Compound	Space group	System	Method	Remark	Result
ruthenium monoaluminide	Pm-3m, No. 221	Ru-site Al at the (110) generalized stacking fault, at the energy maximum along the [001] slip path,	RPBE on r2SCAN geometries	not checked against measurements; the straight path's top, though a path that relaxes sideways is lower	segregation energy (on the site nearest the fault plane, negative if bound) 0.122 eV; segregation energy (on the lowest site near the fault, negative if bound) -0.012 eV
I incorporated at one Si lattice site in the surface plane of CoSi(100) with mixed Co–Si termination	-	optimized geometry has I off its nominal site	RPBE on rescaled rev-vdW-DF2 geometries	the same calculation in rev-vdW-DF2 missed its lab check on pure metals	segregation energy (from the like site 4.4 Å deep, negative if this site is favored) -5.73 eV